Computed values

compound & space group & method & result \\
\hline
Hg3Se2Cl2 & I213 & r2SCAN+rVV10 & avg. on-site spring constant k of Hg 99 N/m; avg. on-site spring constant k of Se 135 N/m; avg. on-site spring constant k of Cl 33 N/m \\
Sc6SeO12 & R-3 & r2SCAN meta-GGA & avg. on-site spring constant k of Sc 251 N/m; avg. on-site spring constant k of Se 613 N/m; avg. on-site spring constant k of O 221 N/m \\
α-Sc & - & r2SCAN meta-GGA & avg. on-site spring constant k of Sc 79 N/m \\
AgHg2AlTe4 & I-42m & r2SCAN+rVV10 & avg. on-site spring constant k of Ag 51 N/m; avg. on-site spring constant k of Hg 63 N/m; avg. on-site spring constant k of Al 130 N/m; avg. on-site spring constant k of Te 111 N/m \\
BaYCuSe3 & Cmcm & r2SCAN+rVV10 & avg. on-site spring constant k of Ba 65 N/m; avg. on-site spring constant k of Y 123 N/m; avg. on-site spring constant k of Cu 54 N/m; avg. on-site spring constant k of Se 102 N/m \\
KGd2CuS4 & Cmcm & r2SCAN meta-GGA & avg. on-site spring constant k of K 34 N/m; avg. on-site spring constant k of Gd 132 N/m; avg. on-site spring constant k of Cu 62 N/m; avg. on-site spring constant k of S 108 N/m \\
ordered Cd0.8Zn0.2O & R3m & r2SCAN meta-GGA & avg. on-site spring constant k of Cd 154 N/m; avg. on-site spring constant k of Zn 123 N/m; avg. on-site spring constant k of O 161 N/m \\
Hf6Co7Al16 & Fm-3m & r2SCAN meta-GGA & avg. on-site spring constant k of Hf 153 N/m; avg. on-site spring constant k of Co 148 N/m; avg. on-site spring constant k of Al 158 N/m \\
KBiW2O8 & C2/c & r2SCAN meta-GGA & avg. on-site spring constant k of K 29 N/m; avg. on-site spring constant k of Bi 152 N/m; avg. on-site spring constant k of W 796 N/m; avg. on-site spring constant k of O 240 N/m \\
Ba2Ca2BiPO & I4mm & r2SCAN+rVV10 & avg. on-site spring constant k of Ba 65 N/m; avg. on-site spring constant k of Ca 90 N/m; avg. on-site spring constant k of Bi 82 N/m; avg. on-site spring constant k of P 60 N/m; avg. on-site spring constant k of O 89 N/m \\
Sr3V2O6 & P-1 & r2SCAN+U & avg. on-site spring constant k of Sr 130 N/m; avg. on-site spring constant k of V 299 N/m; avg. on-site spring constant k of O 155 N/m \\
LiBr·H2O & Cmcm & r2SCAN meta-GGA & avg. on-site spring constant k of Li 36 N/m; avg. on-site spring constant k of O 561 N/m; avg. on-site spring constant k of H 267 N/m; avg. on-site spring constant k of Br 41 N/m \\
C3H5AgOS2 & P21/c & r2SCAN+rVV10 & avg. on-site spring constant k of Ag 54 N/m; avg. on-site spring constant k of H 228 N/m; avg. on-site spring constant k of C 716 N/m; avg. on-site spring constant k of O 455 N/m; avg. on-site spring constant k of S 211 N/m \\
Ca2TaMoO6 & P21/c & r2SCAN+U & avg. on-site spring constant k of Ca 119 N/m; avg. on-site spring constant k of Ta 499 N/m; avg. on-site spring constant k of Mo 376 N/m; avg. on-site spring constant k of O 202 N/m \\
MgIn2S4 & Fd-3m & r2SCAN meta-GGA & avg. on-site spring constant k of Mg 95 N/m; avg. on-site spring constant k of In 126 N/m; avg. on-site spring constant k of S 120 N/m \\
CsLaZnTe3 & Cmcm & r2SCAN+rVV10 & avg. on-site spring constant k of Cs 25 N/m; avg. on-site spring constant k of La 101 N/m; avg. on-site spring constant k of Zn 65 N/m; avg. on-site spring constant k of Te 78 N/m \\
MgGaAlO4 & P4122 & r2SCAN meta-GGA & avg. on-site spring constant k of Mg 218 N/m; avg. on-site spring constant k of Ga 304 N/m; avg. on-site spring constant k of Al 374 N/m; avg. on-site spring constant k of O 254 N/m \\
La4SbTe2Se & P2/m & r2SCAN+rVV10 & avg. on-site spring constant k of La 89 N/m; avg. on-site spring constant k of Sb 118 N/m; avg. on-site spring constant k of Te 91 N/m; avg. on-site spring constant k of Se 91 N/m \\
DyIrSi & Pnma & r2SCAN meta-GGA & avg. on-site spring constant k of Dy 149 N/m; avg. on-site spring constant k of Ir 151 N/m; avg. on-site spring constant k of Si 161 N/m \\
BaCa2F6 & C2/m & r2SCAN meta-GGA & avg. on-site spring constant k of Ba 105 N/m; avg. on-site spring constant k of Ca 169 N/m; avg. on-site spring constant k of F 76 N/m \\
Eu2O3 & C2/m & r2SCAN meta-GGA & avg. on-site spring constant k of Eu 206 N/m; avg. on-site spring constant k of O 120 N/m \\
Mg6SeS5 & C2/m & r2SCAN meta-GGA & avg. on-site spring constant k of Mg 75 N/m; avg. on-site spring constant k of Se 115 N/m; avg. on-site spring constant k of S 104 N/m \\
Ba4SrTe5 & R-3m & r2SCAN+rVV10 & avg. on-site spring constant k of Ba 61 N/m; avg. on-site spring constant k of Sr 55 N/m; avg. on-site spring constant k of Te 57 N/m \\
Ag2GeTeO6 & P-31c & r2SCAN meta-GGA & avg. on-site spring constant k of Ag 50 N/m; avg. on-site spring constant k of Ge 415 N/m; avg. on-site spring constant k of Te 694 N/m; avg. on-site spring constant k of O 231 N/m \\
LiAuF4 & C2/c & r2SCAN meta-GGA & avg. on-site spring constant k of Li 50 N/m; avg. on-site spring constant k of Au 574 N/m; avg. on-site spring constant k of F 152 N/m \\
D024 TiPd3 & P63/mmc & r2SCAN meta-GGA & avg. on-site spring constant k of Ti 92 N/m; avg. on-site spring constant k of Pd 152 N/m \\
SmCuS2 & P21/c & r2SCAN meta-GGA & avg. on-site spring constant k of Sm 124 N/m; avg. on-site spring constant k of Cu 60 N/m; avg. on-site spring constant k of S 118 N/m \\
Sc6ReO12 & R-3 & r2SCAN meta-GGA & avg. on-site spring constant k of Sc 240 N/m; avg. on-site spring constant k of Re 620 N/m; avg. on-site spring constant k of O 206 N/m \\
ScAlV2O6 & P1 & r2SCAN+U & avg. on-site spring constant k of Sc 262 N/m; avg. on-site spring constant k of Al 265 N/m; avg. on-site spring constant k of V 309 N/m; avg. on-site spring constant k of O 221 N/m \\
MgAl2SiN4 & I-42m & r2SCAN meta-GGA & avg. on-site spring constant k of Mg 209 N/m; avg. on-site spring constant k of Al 339 N/m; avg. on-site spring constant k of Si 547 N/m; avg. on-site spring constant k of N 355 N/m \\
Na2CoGeO4 & Pmn21 & r2SCAN+U & avg. on-site spring constant k of Na 74 N/m; avg. on-site spring constant k of Co 188 N/m; avg. on-site spring constant k of Ge 570 N/m; avg. on-site spring constant k of O 228 N/m \\
InRhF6 & C2/m & r2SCAN+rVV10 & avg. on-site spring constant k of In 318 N/m; avg. on-site spring constant k of Rh 602 N/m; avg. on-site spring constant k of F 153 N/m \\